First-principles data

## intermetallic NbCo6Ti5 (Cmmm), pressurized to 2 GPa
DFT-PBEsol results
remark: doubtful: the average over energy may be far from the value at the Fermi level itself, and can even change the other way
density of states N(E) averaged over approximately E_F ± 0.4 eV: 1.161 states/eV per atom

## RuGa2 (Fddd), +1% biaxial strain in the (001) plane
DFT-PBEsol results
remark: doubtful: the gap is so narrow that the bands may be inverted
conduction-band effective mass: 2.36 mₑ